Computed values

With hybrid DFT (HSE06), we obtain for an Al atom (bonded to 4 O at 1.74 to 1.82 Å; 6.5 Å into the amorphous Al2O3 from the interface) in a stack of Al₂O₃/GaAs(001) stack (Ga-terminated substrate) (remark: one small model of the interface) an intrinsic-atomic-orbital (IAO) charge of Al (ground state) of 1.35 e.
Calculations on an Al atom (bonded to 4 O at 1.74 to 1.77 Å; 5.4 Å into the amorphous Al2O3 from the interface) in a stack of a-Al₂O₃/a-SiO₂ stack with hybrid DFT (HSE06) (remark: one small model of the interface) yield an intrinsic-atomic-orbital (IAO) charge of Al (ground state) of 1.34 e.
With hybrid DFT (HSE06), we obtain for an Al atom (bonded to 4 N at 1.89 to 1.93 Å; 1.7 Å into the Al0.25Ga0.75N from the interface at the N face (000-1) of Al0.25Ga0.75N) in a stack of Al₀.₂₅Ga₀.₇₅N(0001)–Al₂O₃ interface structure (remark: one small model of the interface; the glass has partly ordered) an intrinsic-atomic-orbital (IAO) charge of Al (ground state) of 1.08 e.